Within HSE06, a (010) film of Ba4Ag2N (about 12 Å thick (on the ordered crystal's own axes), with Sr for the outermost Ba) is found to have an electron work function of 2.41 eV.
Within HSE06, the NbCuSn (010) surface (space group #62) (thickness t = 3.9 Å) is found to have an electron work function of 4.40 eV.
Within PBEsol, the (110) surface of LaYPdCu (space group F-43m) (10.0 Å film) is found to have an electron work function of 2.90 eV.
The (110) surface of IrCoGa2 (space group P4/mmm) (6.3 Å film) was studied in LDA, where its electron work function equals 5.08 eV.
the HgCd2 (001) surface (space group #139) (thickness t = 17.3 Å) was studied in LDA, where its electron work function equals 4.15 eV.
the Sc2Zr2N3 (001) surface (space group #12) (thickness t = 16.3 Å) was studied in PBEsol, where its electron work function equals 3.47 eV.
Within r2SCAN, the iridium diboride (100) surface (space group #59) (thickness t = 4.7 Å) is found to have an electron work function of 5.77 eV.
The (11-20) surface of SrMgPd4Sn2 (space group R-3m) (11.3 Å film) was studied in rev-vdW-DF2, where its electron work function equals 3.99 eV.